Simulation summary

HfAgBa₂Se₅ in #36
functional: r2SCAN+rVV10
atomic volume: 27.8 Å³ per atom